DFT results

CoAg₃Cu₂(1 0 0) in C2/m, 12.3-Å-thick slab | PBEsol+DMFT | largest lasting moment of a d shell in the paramagnet 1.639 μB | largest instantaneous moment of a d shell 1.846 μB
NbMoCoAl₉ in P312 | PBEsol+DMFT | largest lasting moment of a d shell in the paramagnet 0.384 μB | largest instantaneous moment of a d shell 1.776 μB
Heusler-type Mn₃Si, Li-for-Si substitution, substituted fraction x = 1/8 | PBEsol+DMFT | largest lasting moment of a d shell in the paramagnet 2.781 μB | largest instantaneous moment of a d shell 3.120 μB
K₂Cu₃Ge₅O₁₄ in P-1 | PBEsol+DMFT | largest lasting moment of a d shell in the paramagnet 0.870 μB | largest instantaneous moment of a d shell 0.944 μB
NbBSe in R-3m | PBEsol+DMFT | largest lasting moment of a d shell in the paramagnet 0.073 μB | largest instantaneous moment of a d shell 1.681 μB | mass enhancement of the quasiparticles 1.055
Ti₂N(10-11) in P-31m, 6.5-Å-thick slab | PBEsol+DMFT | largest lasting moment of a d shell in the paramagnet 0.286 μB | largest instantaneous moment of a d shell 1.585 μB | mass enhancement of the quasiparticles 1.255
MgSc₂MnO₆ in R-3, Cu-for-Mg substitution, substituted fraction x = 1/4 | PBEsol+DMFT | largest lasting moment of a d shell in the paramagnet 2.955 μB | largest instantaneous moment of a d shell 3.153 μB
V₂Ni₃(0 0 1) in Cmcm, 6.1-Å-thick slab | PBEsol+DMFT | largest lasting moment of a d shell in the paramagnet 1.081 μB | largest instantaneous moment of a d shell 2.251 μB | mass enhancement of the quasiparticles 1.850
CoCuIn2 in P6/mmm, Al substituting for In (next to 3 Co, 3 Cu and 3 In), 1 in 18 | PBEsol+DMFT | largest lasting moment of a d shell in the paramagnet 0.810 μB | largest instantaneous moment of a d shell 1.560 μB
BaVNiAs₂(1 0 0) in I-4m2, 4.0-Å-thick slab | PBEsol+DMFT | largest lasting moment of a d shell in the paramagnet 1.508 μB | largest instantaneous moment of a d shell 2.203 μB
Co2Pt6Ni in Fmmm, (010) surface, 5.6 Å film | PBEsol+DMFT | largest lasting moment of a d shell in the paramagnet 1.696 μB | largest instantaneous moment of a d shell 1.983 μB
D019 Fe₃Ga | PBEsol+DMFT | largest lasting moment of a d shell in the paramagnet 1.656 μB | largest instantaneous moment of a d shell 2.284 μB
MnB2TiO6 in R-3 | PBEsol+DMFT | largest lasting moment of a d shell in the paramagnet 4.856 μB | largest instantaneous moment of a d shell 4.871 μB
Cr₆AlP in Pm-3, Se-for-P substitution, substituted fraction x = 1/4 | PBEsol+DMFT | largest lasting moment of a d shell in the paramagnet 0.218 μB | largest instantaneous moment of a d shell 1.990 μB
Co₃PtNi₂, (100)-oriented slab, about 11 Å thick, orientation given in the ordered crystal's axes, with iron in place of the outermost nickel | PBEsol+DMFT | largest lasting moment of a d shell in the paramagnet 2.696 μB | largest instantaneous moment of a d shell 2.880 μB
NbMoO₅ in P4/nmm, F-for-O substitution (next to 1 Nb), substituted fraction x = 1/20 | PBEsol+DMFT | largest lasting moment of a d shell in the paramagnet 0.515 μB | largest instantaneous moment of a d shell 1.617 μB